DFT results

## Cu2Sb-type MnAlGe (P4/nmm), (100) surface, 3.9 Å film
LDA results
electronic density of states near the Fermi level (within about 0.2 eV): 0.891 states/eV per atom
degree of spin polarisation around EF: -51.66 %
largest local spin magnetic moment μ_spin: 3.396 μB

## CdLi2P2Zn (R3m), neutral phosphorus vacancy (V_P) (next to 1 Cd, 4 Li and 3 Zn), 24-atom host supercell, chemical potentials taken from the elemental phases
PBE results
remark: doubtful
E_form: 2.53 eV

## HfPtSi (F-43m), neutral platinum vacancy (V_Pt), 24-atom host supercell, chemical potentials taken from the elemental phases
WC results
remark: doubtful: it includes the strain energy of another functional's geometry
E_form: 3.50 eV

## Al4Cu15 (P4/mmm), lithium dopant on a copper site (Li_Cu) (site 5 of 6), x_Li = 3.33%
r²SCAN results
electronic density of states near the Fermi level (within about 0.4 eV): 0.292 states/eV per atom

## GaLaMg (P31m), neutral magnesium vacancy (V_Mg), 27-atom supercell
r²SCAN results
average outward displacement of the defect's nearest neighbors: -0.002 angstrom
displacement d_max of the most displaced host atom: 0.180 angstrom

## C2SiW (P3m1), tantalum dopant on a tungsten site (Ta_W) (site 1 of 2), 1-in-8 replacement
PBEsol results
electronic density of states near the Fermi level (within about 0.4 eV): 0.335 states/eV per atom

## Fe (Fm-3m)
rev-vdW-DF2 results
remark: doubtful
electronic density of states near the Fermi level (within about 0.4 eV): 1.661 states/eV per atom

## Heusler AlNbRu2, neutral aluminum-on-ruthenium antisite (Al_Ru), 32-atom supercell
WC results
remark: doubtful
electronic density of states near the Fermi level (within about 0.4 eV): 0.185 states/eV per atom

## InNbSe2Te2 (P2/m)
PBE+D3(BJ) results
formation energy from the elements: -0.37 eV per atom

## Ge5S3Se5Sn3 (Pm), two-dimensional crystal, N = 2 layers
r²SCAN results
remark: doubtful
electron affinity (EA): 3.96 eV

## HfS2Se2Zr (Pm), neutral hydrogen at an interstitial site (H_i), 24-atom host supercell, chemical potentials taken from the elemental phases
PET-OMAD-S+D3(BJ) (machine-learned potential) results
E_form: 0.43 eV

## Mo2S3Te (P3m1), neutral sulfur vacancy (V_S) (site 2 of 3), 24-atom host supercell, chemical potentials taken from the elemental phases
rVV10 results
E_form: 3.31 eV

## O6Pb2TiZr (010) (Amm2), 8.0 Å thick film
SevenNet-l3i5 (machine-learned potential) results
E_surf: 0.58 J/m²

## Pb2SSe (R-3m)
PET-MAD-S 1.6 (machine-learned potential) results
atomic volume: 28.1 Å³ per atom

## Mg2O3Zn (Immm), neutral oxygen vacancy (V_O) (site 2 of 2), 30-atom supercell
PBE results
average outward displacement of the defect's nearest neighbors: -0.045 angstrom
displacement d_max of the most displaced host atom: 0.270 angstrom

## CuPtSn2 (010) (Pnnm), 3.5 Å thick film
PBE results
electronic density of states near the Fermi level (within about 0.2 eV): 0.395 states/eV per atom

## GeBi2S2Te2 (R3m), sheet, 2 layers
r²SCAN+rVV10 results
remark: doubtful
E_vac − E_VBM: 5.38 eV

## Ag4Te3 (10-11) (R-3m), 3.6 Å thick film
PET-MAD-S 1.6 (machine-learned potential) results
E_surf: 0.26 J/m²

## Pb4Se5Sn (I4/mmm)
HSEsol results
remark: doubtful: the k-points may have missed a band edge, or a crossing of bands
calculated energy gap: 0.26 eV

## GeN4SiSn (Pm), carbon dopant on a nitrogen site (C_N) (site 8 of 8), x_C = 12.5%
HSE06@PBE results
remark: doubtful
calculated largest spacing between adjacent energy levels near the Fermi level: 1.839 eV

## O5Ta2 (010) (Pmmn), 13.0 Å thick film
PBE results
remark: doubtful: it includes the strain energy of another functional's geometry
E_surf: 0.53 J/m²

## zinc-blende GeSi
r²SCAN results
bulk elastic modulus: 85 GPa

## C2Mg (001) (I4/mmm), 8.4 Å thick film
PBE results
electron affinity (EA): 4.12 eV

## Co2GeSi (001) (P21), 9.0 Å thick film
PBEsol results
work function: 4.62 eV

## Ge2InS5Sb (P3m1)
rVV10 results
atomic volume: 22.7 Å³ per atom

## Al3GaIn2N6 (P3m1), silicon dopant on a nitrogen site (Si_N) (site 6 of 6), 1-in-18 replacement
r²SCAN results
energy of substitution: 5.38 eV

## I4LaSr, (001) slab, ca. 9 Å thick, outermost iodine exchanged for sulfur
PBE results
remark: doubtful
electronic density of states near the Fermi level (within about 0.2 eV): 0.322 states/eV per atom

## MoNbS2Se2 (P3m1)
GFN1-xTB (tight binding) results
electronic density of states near the Fermi level (within about 0.4 eV): 0.528 states/eV per atom

## NNbTa (P31m), chlorine dopant on a nitrogen site (Cl_N) (site 2 of 2), 1-in-9 replacement
r²SCAN results
cell length a: 5.369 angstrom
c-axis length: 5.002 angstrom
mean dopant-site bond length (CN = 6): 2.342 angstrom
relative change in volume per atom: 3.584 %

## Au3Li, (111) slab, ca. 9 Å thick, outermost gold exchanged for aluminum
PBEsol results
work function: 4.14 eV

## BiSbSeTe2 (R3m), sheet, 2 layers
PBE0@PBE results
remark: doubtful
E_vac − E_VBM: 5.17 eV

## GaIn3Se2Te2 (Cm)
PBE+D3(BJ) results
atomic volume: 31.3 Å³ per atom